compound	space group	theory	result
SiC3N4	Pm, #6	hybrid DFT (HSE06)	mean distance from C to its 4 nearest neighbours 1.533 Å; mean distance from Si to its 4 nearest neighbours 1.725 Å
Sn3C2Si7	Cm	DFT-PBEsol	mean distance from C to its 4 nearest neighbours 1.959 Å
Si5Ge3C2	Cm	DFT (r2SCAN)	mean distance from C to its 4 nearest neighbours 2.009 Å
Si5C3Sn2	Cm	DFT (r2SCAN)	mean distance from C to its 4 nearest neighbours 2.084 Å